Computed values

## Ca$_3$Mg$_4$Si$_4$ [Pm]
r²SCAN results
volume per atom: 24.2 Å^3/atom

## NaAlSi (001) surface [P4/nmm]
GGA-PBE results
work function Φ: 2.24 eV